PBEsol run on SnGe₂S₃ (P3m1) finished: bulk modulus = 52 GPa
PBE run on B2 ScAl finished: bulk modulus = 76 GPa
PBEsol run on LiInTe₂ (P3m1) finished: bulk modulus = 25 GPa
PET-MAD-S 1.6 (machine-learned potential) run on WMo₂N₃ (P6̄m2) finished: bulk modulus = 307 GPa
PET-OMat-S (machine-learned potential) run on In₂GaAlSb₄ (Cm) finished: bulk modulus = 41 GPa
SevenNet-0 (machine-learned potential) run on RuCoNiGe₆ (P3m1) finished: bulk modulus = 112 GPa
MACE-MPA-0 (machine-learned potential) run on rocksalt ZrC finished: bulk modulus = 277 GPa [expt.: bulk modulus = 223 GPa (cubic, 293 K, polycrystal average from single-crystal data)]
PET-OMAD-S+D3(BJ) (machine-learned potential) run on In₂Al₂SbPAs₂ (P1), ordered, space group P1, 67% unlike pairs finished: bulk modulus = 62 GPa
SevenNet-l3i5 (machine-learned potential) run on zinc-blende SiGe (F-43m) finished: bulk modulus = 79 GPa
MACE-MPA-0 (machine-learned potential) run on Fe₃Mn₂Ni₇ (Pmmm) finished: bulk modulus = 175 GPa
MACE-MPA-0 (machine-learned potential) run on ZnCd₃S₄ (P4̄3m) finished: bulk modulus = 54 GPa
SevenNet-0+D3(BJ) (machine-learned potential) run on HgCd₂S₂Se (Imm2) finished: bulk modulus = 54 GPa
LAK run on cubic SrHfO₃ finished: bulk modulus = 177 GPa
PBEsol run on L12 YPt₃ (Pm3̄m) finished: bulk modulus = 197 GPa
PET-OMat-S (machine-learned potential) run on Al₃NPAs (P3m1) finished: bulk modulus = 87 GPa
LDA run on Ga3AlP3Sb (Pmm2) finished: bulk modulus = 79 GPa
PBE run on PbSrGe₂O₆ (P4/mmm) finished: bulk modulus = 157 GPa
PET-OMat-S (machine-learned potential) run on HgZn₅S₆ (Pm) finished: bulk modulus = 65 GPa
MACE-MPA-0 (machine-learned potential) run on LaB12Ge (P4/mmm) finished: bulk modulus = 190 GPa
r2SCAN run on Si (Ia3̄) finished: bulk modulus = 93 GPa [expt.: bulk modulus = 117 GPa (Si-III (bc8), pressure derivative fixed at 5, compression)]
PET-OMAD-S (machine-learned potential) run on LiW₆Se₈ (R3̄) finished: bulk modulus = 55 GPa
PET-OMAD-S (machine-learned potential) run on NbAl₅ (P6₃22) finished: bulk modulus = 103 GPa
MACE-MPA-0+D3(BJ) (machine-learned potential) run on K₈Te₃Se (Pm3̄m) finished: bulk modulus = 13 GPa
PET-OMAD-S (machine-learned potential) run on Sn₃Si₅C₄Ge₄ (P3m1) finished: bulk modulus = 97 GPa
r²SCAN+D3(BJ) run on AuIn2 (Fm-3m) finished: bulk modulus = 75 GPa
PET-MAD-S 1.6+D3(BJ) (machine-learned potential) run on cubic PbTiO₃ (Pm3̄m) finished: bulk modulus = 180 GPa [expt.: PbTiO3 (P4mm): bulk modulus = 81.56 GPa]
PET-OMat-S (machine-learned potential) run on RuRhCo₂ (P4/mmm) finished: bulk modulus = 172 GPa
PBEsol run on Co3Ge2 (P-6m2) finished: bulk modulus = 190 GPa
PET-OMat-S+D3(BJ) (machine-learned potential) run on ScInN₂ (P4/mmm) finished: bulk modulus = 185 GPa
PET-OMat-S (machine-learned potential) run on BiRuFe2O6 (R3) (remark: not the ground state) finished: bulk modulus = 143 GPa
LAK run on bcc Ta finished: bulk modulus = 195 GPa [expt.: bulk modulus = 197 GPa (polycrystal, 293 K)]
PET-OMat-S (machine-learned potential) run on TiNbAl₆ (P4/mmm) finished: bulk modulus = 111 GPa